Task: estimate the GGA-PBEsol result for substitutional As on the Sb site in Ca3NSb [P63/mmc, hexagonal] (1 in 6).
Answer: ΔE_sub 0.28 eV

Task: estimate the HISS result for the (010) surface of Ni3AgSn2Bi [Cm] (6.3 Å film).
Answer: calculated band gap 0.00 eV

Task: estimate the GGA-PBEsol result for CuMo5Nb6(001) [Immm, orthorhombic] (13.5 Å film).
Answer: DOS within ~0.2 eV of E_F 0.867 states/eV per atom

Task: estimate the TM result for La4GePTe2 [P2/m, monoclinic].
Answer: DOS within ~0.4 eV of E_F 0.335 states/eV per atom

Task: estimate the r²SCAN result for CsKPb2Br6 [Amm2].
Answer: calculated band gap 3.22 eV

Q: What does GAM give for Hf3Te2Se4 [Pm] (remark: doubtful: it includes the strain energy of another functional's geometry)?
A: The ΔH_mix relative to HfSe2 (R-3m) and HfTe2 (R-3m) is 3.356 meV per atom.

Q: What does HISS give for ZnLiRbO2(100) [I-4m2, tetragonal] (5.2 Å film)?
A: The calculated band gap is 2.88 eV.

Task: estimate the r²SCAN result for the (100) surface of Sc2AlSi2 [P4/mbm] (9.8 Å film) (remark: doubtful).
Answer: DOS within ~0.2 eV of E_F 0.590 states/eV per atom

Q: What does HSE give for the (100) surface of RhGeTe [Pbca] (9.5 Å film)?
A: The calculated band gap is 0.44 eV.

Task: estimate the r²SCAN result for CrMgRbBr6(11-20) [P312, trigonal] (10.0 Å film).
Answer: surface energy γ 0.24 J/m^2

Q: What does r²SCAN give for MgHgGa2Al2S6Se2 [P1]?
A: The average distance from Mg to its 4 nearest neighbors is 2.497 Å.

Q: What does r²SCAN give for CoZr2S4(010) [Cm, monoclinic] (7.2 Å film)?
A: The calculated band gap is 0.44 eV.

Q: What does HSE give for GaIn5N6 [P2, monoclinic]?
A: The calculated largest gap near E_F is 0.792 eV and the calculated energy gap between occupied and unoccupied states is 0.792 eV.

Task: estimate the r²SCAN result for substitutional Ga on the Hf site in HfSi2 [C2/c, monoclinic] (1 in 10).
Answer: ΔE_sub 4.34 eV

Q: What does r²SCAN give for InSc3Ga2N6 [P1, triclinic]?
A: The m_e* is 0.35 m_e.

Task: estimate the r²SCAN result for substitutional Mo on the Ta site (3-fold site) in InTa3B2 [P63/mmc, hexagonal] (1 in 18).
Answer: a 3.260 Å, unit-cell parameter c 19.44 Å, ⟨d_NN⟩ (dopant site, 3-fold coordination) 2.155 Å and per-atom volume change ΔV/V_0 -0.615 %